Computed values

When Cs2AuAs (Cmcm, orthorhombic) ((001)-plane biaxial strain: +1.5%) is calculated with r2SCAN (remark: doubtful), the ε_∞ (isotropic average) is 6.313 and the orientationally averaged refractive index in the long-wavelength limit is 2.513. We ran r2SCAN+D3(BJ)-ATM on LiZrPdGa (I-4m2) (remark: doubtful) and found that its ε_∞ (isotropic average) is 19.22 and its orientationally averaged refractive index in the long-wavelength limit is 4.384. We ran PBEsol on Cd2Zn3S3Se2 (Imm2) (+3% biaxial strain in the (010) plane) (remark: doubtful) and found that its ε_∞ (isotropic average) is 6.971 and its orientationally averaged refractive index in the long-wavelength limit is 2.640. When RbNaMgO2 (C2/c, monoclinic) (pressurized to 5 GPa) is calculated with r2SCAN+D3(BJ), the ε_∞ (isotropic average) is 2.849 and the orientationally averaged refractive index in the long-wavelength limit is 1.688. When Cs2Pb2I3Cl2Br (Amm2, orthorhombic) is calculated with PBEsol, the ε_∞ (isotropic average) is 5.128. When MgCdZn2S3Se (Cm) is calculated with PBEsol, the ε_∞ (isotropic average) is 5.862 and the orientationally averaged refractive index in the long-wavelength limit is 2.421. We ran r2SCAN+D3(BJ) on Zn6SeTe5 (R3, rhombohedral) and found that its ε_∞ (isotropic average) is 7.485 and its orientationally averaged refractive index in the long-wavelength limit is 2.736. We ran PBEsol on MgTiRhIn (F-43m) (remark: doubtful) and found that its ε_∞ (isotropic average) is 24.96, its average lattice thermal conductivity at room temperature is 4.702 W/(m·K), its lattice thermal conductivity (κ_xx + κ_yy + κ_zz)/3 at room temperature with one isotope per element is 4.726 W/(m·K) and its orientationally averaged refractive index in the long-wavelength limit is 4.996. We ran PBEsol on MgV2S5O (Cm, monoclinic) (remark: doubtful) and found that its ε_∞ (isotropic average) is 11.58 and its orientationally averaged refractive index in the long-wavelength limit is 3.404. When ZrSi2C3 (P3m1, trigonal) is calculated with PBEsol (remark: doubtful), the ε_∞ (isotropic average) is 14.25 and the orientationally averaged refractive index in the long-wavelength limit is 3.775. We ran SG4 on Y6WO12 (R-3, rhombohedral) ((11-20)-plane biaxial strain: +3%) and found that its ε_∞ (isotropic average) is 4.538 and its orientationally averaged refractive index in the long-wavelength limit is 2.130. When Ba2Cu2STeSe (Cm) is calculated with PBEsol (remark: doubtful), the ε_∞ (isotropic average) is 9.091 and the orientationally averaged refractive index in the long-wavelength limit is 3.015. When Fr2TlScCl6 (Fm-3m) is calculated with AK13, the ε_∞ (isotropic average) is 2.738, the orientationally averaged refractive index in the long-wavelength limit is 1.655 and the birefringence n_∥ − n_⊥ relative to the optic axis is 0.000. When NaLi5Br2I4 (Cmmm, orthorhombic) is calculated with r2SCAN, the ε_∞ (isotropic average) is 3.481 and the orientationally averaged refractive index in the long-wavelength limit is 1.866. We ran r2SCAN+D3(BJ)-ATM on AsTaO4 (Cmc21) and found that its ε_∞ (isotropic average) is 5.112 and its orientationally averaged refractive index in the long-wavelength limit is 2.261. We ran r2SCAN+D4 on BaSrAl2Ga2O8 (P-3, trigonal) and found that its ε_∞ (isotropic average) is 3.076, its orientationally averaged refractive index in the long-wavelength limit is 1.754 and its birefringence n_∥ − n_⊥ relative to the optic axis is -0.044. When LaYLuAlO6 (R3) is calculated with r2SCAN+D3(BJ), the ε_∞ (isotropic average) is 4.200, the orientationally averaged refractive index in the long-wavelength limit is 2.050 and the birefringence n_∥ − n_⊥ relative to the optic axis is -0.103. When t-zirconium oxide is calculated with r2SCAN+D3(BJ), the ε_∞ (isotropic average) is 5.085, the orientationally averaged refractive index in the long-wavelength limit is 2.255 and the birefringence n_∥ − n_⊥ relative to the optic axis is -0.124. As measured, it has an electronic permittivity of 4.9 (tetragonal, orientation average). As measured, ZrO2 (phase not stated) has a size of the birefringence of 0.07. As measured, ZrO2 (tetragonal, P42/nmc) has a refractive index of 2.05 (film, visible region, approximate). When ScPOTeSe2 (P1, triclinic) is calculated with r2SCAN (remark: doubtful), the ε_∞ (isotropic average) is 7.058 and the orientationally averaged refractive index in the long-wavelength limit is 2.657. We ran r2SCAN on Ag2HSeI (P2_1/m, monoclinic) (remark: doubtful) and found that its ε_∞ (isotropic average) is 5.375 and its orientationally averaged refractive index in the long-wavelength limit is 2.318. We ran PBEsol on CaMg3Te4 (P-43m, cubic) and found that its ε_∞ (isotropic average) is 5.284, its average lattice thermal conductivity at room temperature is 2.455 W/(m·K), its lattice thermal conductivity (κ_xx + κ_yy + κ_zz)/3 at room temperature with one isotope per element is 2.495 W/(m·K), its orientationally averaged refractive index in the long-wavelength limit is 2.299 and its birefringence n_∥ − n_⊥ relative to the optic axis is 0.000. We ran r2SCAN+D3(BJ) on MgHfO3 (magnesium hafnate) (Cmcm, orthorhombic) and found that its ε_∞ (isotropic average) is 3.995 and its orientationally averaged refractive index in the long-wavelength limit is 1.999. When Li2ZnPbO4 (I-42m, tetragonal) is calculated with PBEsol (remark: doubtful), the ε_∞ (isotropic average) is 5.341, the average lattice thermal conductivity at room temperature is 12.48 W/(m·K), the in-plane (⊥ c) lattice thermal conductivity at room temperature is 15.46 W/(m·K), the phonon thermal conductivity along the c-axis at room temperature is 6.526 W/(m·K), the lattice thermal conductivity (κ_xx + κ_yy + κ_zz)/3 at room temperature with one isotope per element is 12.69 W/(m·K) and the orientationally averaged refractive index in the long-wavelength limit is 2.311. When FrTl2NbS4 (I-42m) (+1.6% uniaxial strain along [110]) is calculated with r2SCAN+D3(BJ)-ATM, the ε_∞ (isotropic average) is 5.038 and the orientationally averaged refractive index in the long-wavelength limit is 2.245. We ran PBEsol on CaC2N2SeS (P-1, triclinic) (remark: doubtful: it relaxed to a cell whose proportions differ from the given one's by over 8%) and found that its ε_∞ (isotropic average) is 4.075 and its orientationally averaged refractive index in the long-wavelength limit is 2.019. We ran PBEsol on α-rubidium azide and found that its ε_∞ (isotropic average) is 2.598, its orientationally averaged refractive index in the long-wavelength limit is 1.612 and its birefringence n_∥ − n_⊥ relative to the optic axis is -0.212. When ordered Mg0.8Zn0.2Se (R3m, rhombohedral) is calculated with r2SCAN+D4, the ε_∞ (isotropic average) is 4.638, the orientationally averaged refractive index in the long-wavelength limit is 2.154 and the birefringence n_∥ − n_⊥ relative to the optic axis is -0.033. When CaZn3Se4 (Pm, monoclinic) is calculated with PBEsol (remark: doubtful), the ε_∞ (isotropic average) is 6.598 and the orientationally averaged refractive index in the long-wavelength limit is 2.569. We ran AM05 on NaAlS2 (R-3m, rhombohedral) (remark: doubtful) and found that its ε_∞ (isotropic average) is 5.544 and its orientationally averaged refractive index in the long-wavelength limit is 2.354. When CsRbPb2STe2 (Cm, monoclinic) (strained +5.4% in shear between [001] and [010]) is calculated with PBEsol (remark: doubtful), the ε_∞ (isotropic average) is 7.211 and the orientationally averaged refractive index in the long-wavelength limit is 2.685. We ran PBEsol on ordered In0.6Al0.4As (I-4m2, tetragonal) (fixed In3Al2P5 cell) (remark: doubtful) and found that its ε_∞ (isotropic average) is 11.18 and its orientationally averaged refractive index in the long-wavelength limit is 3.343. We ran PBEsol on Ca2Al4Se3S5 (P1, triclinic) and found that its ε_∞ (isotropic average) is 5.598 and its orientationally averaged refractive index in the long-wavelength limit is 2.366.